Task: estimate the r2SCAN result for the (100) surface plane of Al<sub>4</sub>Be<sub>3</sub>O<sub>9</sub> (P-1) (remark: may be polar).
Answer: surface energy γ 1.81 J m⁻²

Q: What does r2SCAN give for SrLa2O4 (Pnma)?
A: The theoretical density is 6.12 g/cm³, the signed distance to the hull of all other phases (positive above) is 43 meV/atom and the crystal binding energy relative to isolated atoms is 6.44 eV per atom.

Q: What does r2SCAN give for the (11-20) surface of La3Lu3MoSb2 (P-62m)?
A: The surface energy γ is 0.90 J m⁻².

Task: estimate the r2SCAN+rVV10 result for the (101) surface plane of BaSb<sub>2</sub>Te<sub>4</sub> (Pnma).
Answer: ionization potential 5.02 eV

Task: estimate the r2SCAN result for Cu<sub>6</sub>GeMoS<sub>8</sub> (F-43m).
Answer: heat of formation -0.45 eV per atom

Task: estimate the optB86b-vdW result for 2H delafossite CuYO<sub>2</sub>.
Answer: magnetic moment per atom 0.00 μ_B/atom

Q: What does HSE06 give for Na<sub>2</sub>Cs<sub>3</sub>GeAs<sub>3</sub> (C2/m)?
A: The calculated electronic band gap is 1.37 eV.

Q: What does r2SCAN give for TaCuAg<sub>2</sub>Te<sub>4</sub> (P-42m)?
A: The mean atomic volume is 30.9 A^3/atom.

Q: What does r2SCAN give for Cm<sub>3</sub>TaO<sub>7</sub> (Pnma)?
A: The bulk modulus K is 130 GPa.

Task: estimate the r2SCAN result for the (100) surface plane of Mo<sub>2</sub>KO<sub>5</sub> (C2/m).
Answer: work function Φ 1.80 eV

Task: estimate the r2SCAN result for MgZr3C2N2 (P-4m2).
Answer: mean atomic volume 12.3 A^3/atom

Task: estimate the an estimate of Ce³⁺'s light (r2SCAN+U ΔSCF and a learned potential's force constants, scaled to measurement) result for ScLu<sub>2</sub>Ba<sub>4</sub>NaH<sub>6</sub>O<sub>6</sub> (P4nc).
Answer: predicted energy of the 5d–4f luminescence of Ce³⁺ 0.90 eV

Task: estimate the revTPSS result for Pb15InTe16 (Im-3m).
Answer: heat of formation -0.36 eV per atom

Task: estimate the RPBE result for the (01-15) surface plane of Al<sub>2</sub>Ga<sub>2</sub>Rh<sub>2</sub>Mn (R-3m).
Answer: adsorption energy of CO calculated with the RPBE functional -1.05 eV

Q: What does the study of a defect in DD-RSH-CAM (with r2SCAN+rVV10's lattice and size correction) give for N vacancy in ZnInAlSnN4 (P21)?
A: The DD-RSH-CAM depth of the deepest anion vacancy defect level, measured from the nearer of the VBM and CBM is 0.44 eV.

Q: What does r2SCAN+rVV10 give for the (001) surface plane of ordered Sb<sub>2</sub>Te<sub>0.5</sub>Se<sub>2.5</sub> (P2/m)?
A: The surface energy γ is 0.16 J m⁻².

Task: estimate the r2SCAN result for SnHgCu<sub>2</sub>Se<sub>2</sub>S<sub>2</sub> (C2).
Answer: mean atomic volume 22.9 A^3/atom

Task: estimate the r2SCAN result for the (001) surface plane of Ni<sub>2</sub>Zr<sub>2</sub>H<sub>5</sub> (Amm2) (no spin).
Answer: surface energy γ 1.22 J m⁻²

Q: What does r2SCAN give for the (102) surface plane of MgB<sub>2</sub>C<sub>2</sub> (Pbcm)?
A: The surface energy γ is 1.56 J m⁻².

Q: What does r2SCAN give for the (100) surface plane of Nb<sub>12</sub>Sn<sub>7</sub>O<sub>44</sub> (P-1)?
A: The ionization potential is 8.45 eV.

Q: What does r2SCAN give for the (10-14) surface of CaCoSi2 (R-3m)?
A: The surface energy γ is 1.13 J m⁻².

Q: What does r2SCAN give for Na2SnO3 (Cmcm)?
A: The mean atomic volume is 14.7 A^3/atom.

Q: What does r2SCAN+rVV10 give for Hf<sub>2</sub>InGeTe<sub>2</sub> (P6<sub>3</sub>/mmc)?
A: The mean atomic volume is 25.4 A^3/atom.

Q: What does r2SCAN give for AlReSi (I4mm)?
A: The bulk modulus K is 224 GPa.